Computed values

Within HSE06, oxygen-vacancy–chlorine complex near the interface of an amorphous SiO2 film on amorphous InGaZnO4 (in the amorphous InGaZnO4, 6.4 Å away from interface 1) (remark: one site in one model; shallow levels aren't counted) is found to have a stable charge across the gap of amorphous InGaZnO4 of 1 e.